Calculations on the reaction Cu(Me-amd)* → Cu* + Me-amd* on Cu(111) (Me-amd: N,N'-dimethylacetamidinate) with harmonic transition-state theory on RPBE//rev-vdW-DF2 (remark: the saddle has no imaginary mode on a rigid slab) yield a log10 of the forward rate constant in s⁻¹ (200 °C) of 11.5, a log10 of the forward rate constant in s⁻¹ (300 °C) of 11.7, a log10 of the forward rate constant in s⁻¹ (400 °C) of 11.9, a log10 of the backward rate constant in s⁻¹ (300 °C, per site at unit coverages) of 10.5 and a log10 of the reaction probability per collision from the gas (300 °C) of 0.0.
Calculations on amorphous Ta36Si54N10 (melt-quenched) with r2SCAN on PBEsol geometries (remark: a learned potential made the glass) yield a rough share of the projected density of states at the Fermi level (on Ta) of 80 %, a rough share of the projected density of states at the Fermi level (on Si) of 17 % and a rough share of the projected density of states at the Fermi level (on N) of 3 %.
Calculations on a C vacancy near the interface of SiO2 on 4H-SiC(11-20) (0.8 Å into the 4H-SiC from interface 2, at a site bonded to 1 O + 3 Si, Fermi level at the VBM of 4H-SiC, against graphite) with HSE06 (remark: one site in one model; a charge may be bound only by the small cell; an unsure charge correction; not checked against measurements) yield a formation energy (charge -3) of 8.39 eV.
With RPBE//rev-vdW-DF2, we obtain for the reaction Ir(MeCp)(chd)* → Ir(chd)* + (MeCp)* on Ir(211) (chd: 1,3-cyclohexadiene) (remark: this method puts whole depositions too far uphill) a reaction energy (each species adsorbed separately) of -1.57 eV.
Calculations on [Ce(C6H4O2)(H2O)6]⁺ in aqueous solution (dodecahedral, doublet, ligand bound by 2 phenolic O; ligand, in any protonation state: catecholate) with B3LYP-D4/C-PCM with 12 explicit outer waters yield a mean bond length from Ce to the ligand's phenolic O of 2.422 Å, a mean bond length from Ce to water of 2.631 Å, a number of hydrogen bonds donated to the outer waters of 12 and a number of hydrogen bonds accepted from the outer waters of 8.
Calculations on the gas-phase dissociative ionization e⁻ + Me-amd → CH3NCNCH3 + CH3⁺ + 2 e⁻ (parent molecule: the neutral radical of the N,N'-dimethylacetamidinato ligand) with PBE0-D3(BJ)//ωB97X-D3(BJ) (remark: not checked against measurements) yield a thermochemical threshold energy at 0 K of 11.20 eV.
With r2SCAN on r2SCAN+rVV10 geometries, we obtain for 2H-WS2 (P63/mmc) with Ta on 12.5% of the W sites (2.3×10²¹ cm⁻³) (bulk layered crystal, periodic array of neutral dopants, at the undoped r2SCAN+rVV10 lattice, no spin-orbit coupling) (remark: not checked against measurements) a Fermi level below the valence band edge (undoped host with as many holes in rigid bands) of 0.729 eV and a density of states at the Fermi level (undoped host with as many holes in rigid bands) of 9.6e+21 per eV per cm³.
Calculations on a lone Al adatom at a square-microfaceted A step on Ru(0001) with transition-state theory on PBEsol (remark: the same calculation in r2SCAN+rVV10 missed its lab check on barriers; the prefactor is assumed, and may be tenfold off) yield a rate per path of descending the step by exchange (25 °C) of 320 s⁻¹, a rate per path of descending the step by exchange (100 °C) of 33000 s⁻¹, a rate per path of descending the step by exchange (250 °C) of 6.8e+06 s⁻¹ and a rate per path of descending the step by exchange (400 °C) of 1.3e+08 s⁻¹.
Calculations on the band of the wag of SiH2 bonded to C and Si (mixed with the C-Si stretch of SiH2 bonded to C and Si; one mode per cell) at the reacting site after the step Si2H6(g) → Si2H5* + H* (at the two atoms of one dimer (bare Si and bare C)) on Si(001)-2×1 surface without adsorbates (2.4 nm² supercell) with rev-vdW-DF2 (remark: not checked against measurements; the product may have lower forms) yield an infrared intensity (per cell, field normal to the surface) of 18 km/mol.
Calculations on a surface Mo atom (bonded to 10 Mo, and to C of the adsorbate; level with the adsorbate-free surface's top heavy atom; one of 3 alike) beside the adsorbed product of the step NMe2* → NMe* + CH3* (earlier: NMe2 is adsorbed alone) on bare Mo(110) slab (adsorbed at a surface density of 0.89 × 10¹⁴ per cm²) with r2SCAN on r2SCAN+rVV10 geometries (remark: the product may have lower forms) yield a Bader charge of Mo (ground state) of 0.13 e, a Bader charge of Mo (with the core hole, counting its charge) of -0.30 e and a range of the initial-state Mo 3d5/2 shifts over the like atoms (highest less lowest) of 0.09 eV.
With PBE0-D3(BJ), we obtain for the gas-phase reaction Mg(CF3)Cl → MgCl + CF3 (remark: not checked against measurements) a bond dissociation enthalpy at 298 K of 246.3 kJ/mol and a reaction entropy at 298 K and 1 bar of 151 J/(mol K).
Calculations on (cyclopentadienyl)tris(dimethylamido)zirconium adsorbed on amorphous HfO2 with 6.7 OH per nm² (1.19 nm² cell, gas at 10 Pa) with transition-state theory on rev-vdW-DF2//r2SCAN+rVV10 (remark: not checked against measurements; includes a rearrangement of the surface; one patch of a glass that a learned potential made) yield a log10 of the equilibrium fractional coverage by the intact molecule, ignoring reactions (250 °C) of -5.5.
Calculations on boron on the silicon site adjacent to an oxygen-site vacancy in α-quartz silicon dioxide [P3221, #154] (N↑ − N↓ equivalent to 1 μB at q = 0 and 0 μB at q = -1) with HISS + one-dimensional multiphonon theory with HSE06 coupling (remark: the pair isn't bound at some charges; one vibration describes it poorly; near or past the s-wave limit, so it only shows fast capture; depends on where the coupling is taken; such values missed their lab check badly, and real capture can be far faster) yield a direct multiphonon capture cross-section at 300 K (electron capture at charge 0) of 2.9e-15 cm².
With transition-state theory on r2SCAN+rVV10, we obtain for the reaction Si-C + NH3 → Si-NH2 + H-C of one molecule with one Si-C bond in amorphous SiCN:H dielectric whose H atomic fraction is 39% (represented by Si36N22C28H54) (for one 1.89 Å Si–C linkage singled out for a low-lying reaction product, its attacked Si joined to 1 H, 1 N and 2 C and its outgoing C to 1 H and 3 Si at 90°, 110° and 146° to the linkage) (remark: not checked against measurements; the glass is a bond-switching model; may be several orders of magnitude too high; rough, as the saddle's unstable mode wasn't resolved; no tunnelling or back reaction) a log10 of the rate constant in s⁻¹ (once the molecule is beside the bond, 25 °C) of -22.6 and a log10 of the rate per bond in s⁻¹ (in equilibrium with the gas at 1 bar, 25 °C) of -22.6.
Calculations on the reaction SiHCl3* → SiCl3* + H* on Si-terminated tetragonal MoSi2(112) precovered with 12.1 O per nm² (1.24 nm² cell) with r2SCAN+rVV10//rev-vdW-DF2 (remark: not checked against measurements; the surface itself rearranges; the layer rearranges into a lower form than its reference; the layer has a lower arrangement that the search missed; may include a further rebuilding of the surface) yield a reaction energy (each species adsorbed separately) of -0.52 eV.
With LDA, we obtain for cation-codoped polar orthorhombic ZrO2 containing Y (6.25% of cation sites) and Ta (6.25% of cation sites) ((001) film with ε_xx = ε_yy = -2% in the film plane, one quasirandom Zr28Y2Ta2O64 supercell, monodomain, index 1 for the long axis, index 3 for the polarization direction relative to fluorite) (remark: not checked against measurements) an elastic constant C11 of 452 GPa, an elastic constant C22 of 397 GPa, an elastic constant C33 of 403 GPa, an elastic constant C23 of 153 GPa, an elastic constant C13 of 154 GPa and an elastic constant C12 of 210 GPa.
Calculations on a Cl atom (bonded to Ge of the surface) of the adsorbed product of the step MoO2Cl2 → MoO2Cl* + Cl* on clean Ge(100)-p(2×2) surface with asymmetric dimers (adsorbed at a surface density of 0.78 × 10¹⁴ per cm²) with r2SCAN ΔSCF on r2SCAN+rVV10 geometries (remark: not checked against measurements; the product may have lower forms) yield a core-level Cl 2p3/2 binding-energy shift (relative to Cl bonded to Mo in gaseous MoO2Cl2) of -3.53 eV, an initial-state part of the Cl 2p3/2 shift (relative to Cl bonded to Mo in gaseous MoO2Cl2) of -1.46 eV and a final-state (screening) part of the Cl 2p3/2 shift (relative to Cl bonded to Mo in gaseous MoO2Cl2) of -2.07 eV.
With r2SCAN, we obtain for nickel on the rhodium site in rhodium aluminide [Pm-3m, #221] (remark: not checked against measurements) a formation energy relative to that of Ni's most stable site (extreme Rh-rich limit, where a native defect costs no energy) of 1.30 eV, a formation energy relative to that of Ni's most stable site (extreme Al-rich limit, where a native defect costs no energy) of 0.00 eV and a formation energy relative to that of Ni's most stable site (chemical potentials midway between their two extremes) of 0.00 eV.
With HSE06-D3(BJ)//r2SCAN+rVV10, we obtain for the ligand transfer F* + SiCl2(CH3)2 → Cl* + SiFCl(CH3)2, which hands Cl to a top Y atom (originally bonded to 3 O and 3 F) on fluorinated Y2O3(111) surface of the bixbyite phase at a F coverage of 3.1 nm⁻² (surface unit cell of 1.94 nm²) (remark: r2SCAN+rVV10 missed its lab check on barriers) an activation barrier (from the adsorbed state) of 1.10 eV, a transition-state energy (relative to the separated reactants) of 0.14 eV, a reverse barrier (from the adsorbed products) of 1.63 eV and an overall barrier (largest rise from any state to a later one, desorption included) of 1.10 eV.
Calculations on a single Co self-adatom on Co(0001) under 3% biaxial tension with transition-state theory on r2SCAN+rVV10 with RPBE's prefactor (remark: not checked against measurements; only a scale, as the barrier is under 3 kT) yield a rate per path of hopping in the easiest direction (25 °C) of 3.1e+11 s⁻¹, a rate per path of hopping in the easiest direction (100 °C) of 4.8e+11 s⁻¹, a rate per path of hopping in the easiest direction (250 °C) of 7.9e+11 s⁻¹ and a rate per path of hopping in the easiest direction (400 °C) of 1e+12 s⁻¹.
With binary-encounter-Bethe (BEB) theory on Hartree-Fock orbitals with an ωB97M-V threshold, we obtain for gaseous Mo(allyl)3 (name: tris(allyl)molybdenum) (remark: not checked against measurements; Hartree-Fock's electronic state may differ from DFT's) a peak total electron-impact ionization cross section of 28.0 Å² and an electron energy at the peak of the ionization cross section of 72 eV.
Calculations on wurtzite GaN with Y on 33.3% of the cation sites ((0001) film at 0% biaxial strain, one quasi-random Ga32Y16N48 cell) with PBEsol (remark: not checked against measurements) yield a longitudinal sound speed along c at open circuit of 6.34 km/s.
Calculations on the initial uptake of MoO2Cl2 after the inhibitor butanethiol (100 Pa; a full layer wherever it stays) on bare TiC(100) against amorphous HfO2 terminated by 6.7 OH per nm² (partial pressure of the precursor: 10 Pa) with transition-state theory on r2SCAN+rVV10 (no better than guessing on published processes) (remark: this method missed its lab check on sticking probabilities; first steps on ideal surfaces, not a film's selectivity; one patch of a glass that a learned potential made; the limits are for a further step that takes 1 s or no time; this approach missed its lab check on selectivity) yield a lower limit of log10 of the uptake rate on TiC(100) over that on HfO2 (250 °C) of 0.0 and a upper limit of log10 of the uptake rate on TiC(100) over that on HfO2 (250 °C) of 3.6.
Calculations on a Ga atom (bonded to 4 O; 3.81 Å from the defect) at interstitial H (charge -1; as H on metal; nearest metals Ga at 1.6 Å, Ga at 3.3 Å, Zn at 3.5 Å, Zn at 3.5 Å and Ga at 3.6 Å) in amorphous InGaZnO4 with a low mass density of 4.75 g cm⁻³ with r2SCAN (remark: such values missed their lab check; a learned potential made the glass; usually not the lowest form at this charge; includes a lasting rearrangement of the glass) yield a quadrupole coupling C_Q of ⁷¹Ga of -17.2 MHz and a field-gradient asymmetry η of 0.44.